DFT results

cubic MnReV2 (Fm-3m, #225) by DFT (r2SCAN) -> largest local moment 2.65 μ_B, magnetisation μ0M 0.04 T, spin polarization ratio at the Fermi energy (absolute value) 26 %
orthorhombic Ni4Ta3Sr3 (Cmcm, #63) by DFT (r2SCAN) (remark: the magnetic order is undecided) -> largest local moment 0.07 μ_B, magnetisation μ0M 0.01 T, spin polarization ratio at the Fermi energy (absolute value) 9 %